Calculated properties

1. tetragonal AlCu2BS4 (space group I-4, No. 82): DFT-r2SCAN V/N 16.2 A^3/atom
2. tetragonal In5AgLa (space group P4/mmm, No. 123): DFT-r2SCAN electrical resistivity due to phonon scattering at 300 K in the direction of highest conductivity, calculated with r²SCAN 20.94 uOhm cm, maximum-to-minimum directional resistivity ratio from the r²SCAN functional 1.41, phonon-limited resistivity at 77 K from the Ziman formula (r2SCAN) 5.15 uOhm cm, r2SCAN relative temperature coefficient of the electron-phonon resistivity, d(ln ρ)/dT, at 300 K 0.341 % per K, r2SCAN Drude scattering time τ at 300 K 7.1 fs, plasma energy ħω_p (r2SCAN) 5.46 eV
3. Ca3Ti2O7 (space group Cmc21): r2SCAN+rVV10 formation energy -3.48 eV per atom [experiment: formation enthalpy = -3950.5 kJ/mol (298 K)]
4. orthorhombic Ni3Sr2 (space group Cmce, No. 64): r2SCAN with the coupling to phonons electronic heat capacity coefficient calculated with r2SCAN, after any correction for spin-orbit interaction 6.60 mJ/(mol K²)